InAl2P2As (space group P3m1), +4.5% biaxial strain in the (10-10) plane
functional: B1WC
calculated minimum direct energy gap: 1.114 eV

tetragonal HfPd5Zn (space group P4/mmm, tetragonal)
functional: LDA
density of states N(E) averaged over approximately EF ± 0.2 eV: 0.548 states/eV per atom